[DFT (r2SCAN)] cubic BAs [F-43m], As on B's site next to interstitial H, charge -1, C3v symmetry: defect bond length d_H-As from a single-k-point calculation in the 64-site supercell = 1.585 angstrom, total spin moment m_spin = 0 Bohr magnetons